Calculated properties

We ran HSE06-D3(BJ)//r2SCAN+rVV10 on the etch step (*Si)GeF3 + HCl(g) → *SiH + GeClF3(g) (HCl breaking the last Ge-Si back bond) on H-terminated Si(111) (one H per surface Si atom) (1.15 nm² slab model) (remark: its k-points omit Γ, so the gap may be too wide) and found that its calculated gap of the thin slab with its surface states (before the step) is 1.85 eV, its highest occupied level of the slab (before the step, relative to vacuum) is -6.23 eV, its lowest unoccupied level of the slab (before the step, relative to vacuum) is -4.38 eV, its calculated gap of the thin slab with its surface states (at the transition state) is 1.86 eV, its calculated gap of the thin slab with its surface states (after the step, with any gaseous product gone) is 1.85 eV and its highest occupied level of the slab (after the step, with any gaseous product gone, relative to vacuum) is -5.30 eV. We ran r2SCAN+rVV10 on the etch step (*O)2SiF2 + CF2(g) → (*O)SiF2-CF2-*O (CF2 inserting into the Si-O back bond) on hydroxylated α-quartz SiO2(0001) (9.7 geminal silanols/nm²) (1.44 nm² slab model) and found that its calculated gap of the thin slab with its surface states (before the step) is 6.22 eV, its calculated gap of the thin slab with its surface states (at the transition state) is 5.53 eV and its calculated gap of the thin slab with its surface states (with the products adsorbed) is 6.21 eV. When the etch step (*N)3Si(NH2) + H2O(g) → (*N)2Si(NH2)(OH) + *NH (H2O breaking the Si-N back bond) on amorphous Si3N4 surface terminated with 4.3 NH2 and 4.3 NH per nm² (initial coordination shell of the reacting Si: 4 N at 1.72, 1.75, 1.77 and 1.77 Å, scissile bond 1.77 Å, supercell area 1.16 nm²) is calculated with r2SCAN+rVV10 (remark: its edge-sharing tetrahedra may be unusually reactive; one patch of a glass that a learned potential made; one site of one small amorphous model; the surface is metastable, as it has a lower form), the calculated gap of the thin slab with its surface states (with the products adsorbed) is 3.78 eV.